Computed values

Within MACE-MPA-0 (machine-learned potential), Y2Hf2RuIr3 in I4mm is found to have a formation energy of -0.82 eV per atom. Within PET-MAD-S 1.6 (machine-learned potential), CuAuAg4 in C2/m is found to have a formation energy of 0.03 eV per atom. CsSiTe3 in P-1 was studied in DFT (r2SCAN), where its formation energy equals -0.57 eV per atom. GaPdLa2 in P4/mmm was studied in PET-OMat-S (machine-learned potential), where its formation energy equals -0.65 eV per atom.